DFT results

hybrid DFT (HSE06) gives VRuIrGa (F-43m, No. 216) (pressure: 3 GPa) (remark: without LO-TO splitting) a highest zone-center phonon of 242 cm-1.
PET-OMAD-S (machine-learned potential) predicts that W4AlGe (I422, No. 97) (remark: without LO-TO splitting) has a highest zone-center phonon of 482 cm-1.
hybrid DFT (HSE06) gives MnCu2Al (Fm-3m, No. 225) (lattice fixed to that of MnNi2Al) (remark: without LO-TO splitting) a highest zone-center phonon of 301 cm-1.
DFT (r2SCAN) gives Ba2V3O9 (P21, No. 4) (+2.25% strain along [001], no Poisson relaxation) (remark: without LO-TO splitting) a highest zone-center phonon of 947 cm-1.
MACE-MPA-0 (machine-learned potential) gives ZnGa4P4S (R3m, No. 160) (remark: without LO-TO splitting) a highest zone-center phonon of 356 cm-1.
MACE-MPA-0 (machine-learned potential) predicts that La4Co2Zn2BC (I4/mmm, No. 139) (remark: without LO-TO splitting) has a highest zone-center phonon of 792 cm-1.
DFT (r2SCAN) predicts that Fr2NaGaCl5F (I4mm, No. 107) (remark: without LO-TO splitting) has a highest zone-center phonon of 449 cm-1.
hybrid DFT (HSE06) predicts that WGe2 (I4/mmm) (+1.5% uniaxial strain along [100], other dimensions held) (remark: without LO-TO splitting) has a highest zone-center phonon of 281 cm-1.